low-density amorphous InGaZnO4 (5.24 g/cm³), O atom (neighbours Ga at 1.87 Å (which has 4 O), Ga at 1.88 Å (3 O), In at 2.12 Å (5 O); 3.14 Å from the defect) at an O vacancy holding one H (charge 0; as H on metal; the missing O was bonded to 1 Ga and 2 Zn; nearest metals Ga at 1.8 Å, Zn at 1.9 Å, Zn at 2.1 Å, Zn at 2.8 Å and Zn at 3.8 Å) by LAK on r²SCAN geometries (remark: a learned potential made the glass; it may ionize in a larger cell; this form is never the stable one in HSE06) → spin-up minus spin-down s-electron count in the atomic PAW sphere 0.005 electrons, atomic p spin population (PAW sphere) 0.025 electrons